DFT results

When zirconium-site lead in m-ZrO2 (charge +1, spin 1/2, about C1 symmetry, nucleus: O with 3 Zr at 2.06 to 2.14 Å, 4.94 Å from the atom with the most spin) is calculated with r2SCAN on HSE06 geometries (remark: in a test radical the isotropic part was over 25% off the all-electron value), the isotropic ¹⁷O HFCC is -5.50 MHz and the anisotropic part b of the ¹⁷O hyperfine interaction (A∥ = a_iso + 2b) is -5.64 MHz.
When aluminum-site platinum in alpha-Al2O3 (charge -2, spin 1/2, about C1 symmetry, nucleus: O with 3 Al at 1.76 to 1.89 Å and 1 Pt at 2.02 Å, 2.02 Å from the atom with the most spin) is calculated with r2SCAN on HSE06 geometries (remark: this charge is never the stable one; in a test radical the isotropic part was over 25% off the all-electron value), the isotropic ¹⁷O HFCC is -8.43 MHz and the anisotropic part b of the ¹⁷O hyperfine interaction (A∥ = a_iso + 2b) is -6.32 MHz.
We ran r2SCAN on HSE06 geometries on Si on Hf's site next to Sr on Hf's site in monoclinic HfO2 in P21/c (charge -1, spin 1/2, about C1 symmetry, nucleus: O with 3 Hf at 2.05 to 2.12 Å, 2.68 Å from the atom with the most spin) (remark: this charge is never the stable one; in a test radical the isotropic part was over 25% off the all-electron value) and found that its isotropic ¹⁷O HFCC is -5.94 MHz and its anisotropic part b of the ¹⁷O hyperfine interaction (A∥ = a_iso + 2b) is -3.79 MHz.
When oxygen-site fluorine adjacent to hafnium-site yttrium in ordered Hf0.5Zr0.5O2 in Pc, #7 (polar orthorhombic phase, Hf and Zr in alternate (001) planes, charge +1, spin 1/2, on the O site with 2 Hf and 1 Zr at a mean 2.11 Å, about C1 symmetry, nucleus: O with 2 Zr at 2.09 to 2.16 Å and 1 Hf at 2.16 Å, 2.73 Å from the atom with the most spin) is calculated with DD-PBE0 on HSE06 geometries (remark: a lower, rearranged state exists), the isotropic ¹⁷O HFCC is -6.14 MHz, the anisotropic part b of the ¹⁷O hyperfine interaction (A∥ = a_iso + 2b) is -6.82 MHz, the ¹⁷O quadrupole coupling constant is 0.78 MHz and the ∫(ρ↑ − ρ↓) dV over the atom's Voronoi cell is 0.039 electrons.